Computed values

O8SiTiZr2 (Cmm2), Sb_Ti, 1 out of 4 by HSE06 → cell length a 6.503 angstrom, lattice parameter b 6.573 angstrom, lattice parameter c 6.119 angstrom, average of the 6 shortest interatomic distances from the doping site 1.983 angstrom, change in cell volume per atom 1.021 %
BaO3Pd(010) (C2/m), t_film = 5.6 Å by r²SCAN+D3(BJ) → conduction band minimum below the vacuum level 3.1 eV
NiO2 (P63mc), sheet, 1 layer by rev-vdW-DF2 → conduction band minimum below the vacuum level 7.2 eV
YbBi2O4I (P4/mmm), neutral Yb vacancy, 32-atom cell by PBEsol → mean density of states in a window of roughly ±0.4 eV centred on E_F 1.410 states/eV per atom
Au3Ag2 (P4/m) by PBEsol → calculated energy band gap 0.0 eV
BaO7Si2Zn2 (Cmcm), Hg_Zn, x_Hg = 8.33% by PBEsol → calculated widest band gap in the vicinity of the Fermi level 2.961 eV, calculated energy gap between occupied and unoccupied states 2.961 eV
CuF3Tl(100) (I4/mcm), t_film = 5.9 Å by r2SCAN → work function φ 6.1 eV
AlGaPSb (P-4m2), neutral P_Ga, 32 atoms per supercell by r2SCAN → net spin magnetization integrated over the cell 0.000 Bohr magnetons, highest spin magnetic moment among all atomic sites 0.000 Bohr magnetons
La3CuO6, (110) film, about 10 Å thick (on the ordered crystal's own axes), with Se for the outermost O by PBEsol → calculated smallest valence-to-conduction band gap at the same k-point 0.427 eV
NiSi2Ti(100) (P4/nmm), t_film = 10.7 Å by r2SCAN → mean density of states in a window of roughly ±0.2 eV centred on E_F 0.661 states/eV per atom
GaInSTe (R3m) by rVV10 → effective mass of electrons 0.11 m0
CoPt5 (P4/mmm), (110) surface, 7.7 Å film by SOGGA → mean density of states in a window of roughly ±0.2 eV centred on E_F 1.357 states/eV per atom, spin polarization near the Fermi level -12.90 %, highest spin magnetic moment among all atomic sites 2.051 Bohr magnetons
silver gallium telluride(11-20) (R3m), t_film = 4.4 Å by HISS+SOC (remark: doubtful: it includes the strain energy of another functional's geometry) → surface energy γ 0.1 J/m2
AlAsCdSe (R3m) by HSE06 → calculated widest band gap in the vicinity of the Fermi level 1.949 eV, calculated energy gap between occupied and unoccupied states 1.949 eV
Mo3ReS6Se2 (Imm2), V substituting for Mo (next to 6 S), 1 in 6 by r²SCAN+D3(BJ) → substitution energy -1.4 eV
Fe5GaTi4(110) (P4/mmm), t_film = 4.1 Å by r²SCAN+rVV10 (remark: doubtful) → work function φ 4.2 eV